1. trigonal ordered Al0.5Ga0.5N (11-20) surface (P3m1), 6.3 Å thick: PET-OMAD-S+D3(BJ) (machine-learned potential) surface energy γ 2.50 J/m2
2. tetragonal V-Sn compound VSn2 (1 0 0) surface (I4/mcm), 10.0 Å thick: HSE (remark: doubtful: it includes the strain energy of another functional's geometry) surface energy γ 1.65 J/m2
3. Mg2RuH6 (Fm-3m), (111) surface, 3.8 Å film: GGA-PBEsol surface energy γ 0.52 J/m2
4. hexagonal tantalum iron boride (TaFeB) (P-62m), (10-10)-oriented surface, 5.1 Å thick: r²SCAN (remark: doubtful: it includes the strain energy of another functional's geometry) surface energy γ 3.55 J/m2
5. CdSn2As2 (R-3m), (11-20) surface, 4.0 Å film: r²SCAN surface energy γ 0.48 J/m2
6. tetragonal Mo-Al compound MoAl4 (0 0 1) surface (I4/m), 10.5 Å thick: HSE (remark: doubtful: it includes the strain energy of another functional's geometry) surface energy γ 1.89 J/m2
7. orthorhombic ordered PbSe0.5Te0.5 (1 0 0) surface (Pmn2_1), 6.8 Å thick: r²SCAN surface energy γ 0.42 J/m2
8. trigonal La-Co-Pd compound La6Co2Pd (11-20) surface (P-31m), 3.5 Å thick: HSE12s (remark: doubtful: it includes the strain energy of another functional's geometry) surface energy γ 0.83 J/m2
9. monoclinic Co-Cu-Al compound CoCu2Al4 (0 1 0) surface (Cm), 6.9 Å thick: EAM (force field) surface energy γ 1.43 J/m2
10. orthorhombic Sr-Ni-In compound SrNiIn4 (1 1 0) surface (Cmcm), 12.9 Å thick: SOGGA (remark: doubtful: it includes the strain energy of another functional's geometry) surface energy γ 0.95 J/m2
11. orthorhombic Ta-Nb-Mo compound TaNb2Mo3 (0 0 1) surface (Pmma), 9.6 Å thick: r2SCAN+SOC (remark: doubtful: it includes the strain energy of another functional's geometry) surface energy γ 3.50 J/m2
12. monoclinic Ni-Zn-Al compound Ni4ZnAl (1 0 0) surface (C2/m), 7.6 Å thick: r²SCAN surface energy γ 2.24 J/m2
13. monoclinic zirconium platinum germanide (Zr2PtGe) (P2_1/m), (0 1 0)-oriented surface, 3.9 Å thick: HSE (remark: doubtful: it includes the strain energy of another functional's geometry) surface energy γ 1.93 J/m2
14. FrCuO (Cmcm), (100) surface, 6.1 Å film: r²SCAN surface energy γ 0.19 J/m2
15. rhombohedral Ag-Sn-Bi compound AgSnBi (11-20) surface (R-3m), 4.5 Å thick: HSE (remark: doubtful: it includes the strain energy of another functional's geometry) surface energy γ 0.48 J/m2
16. monoclinic O6 Si2 V1 (0 0 1) surface (C2/c), 7.5 Å thick: CHGNet 0.3.0 (machine-learned potential) surface energy γ 1.02 J/m2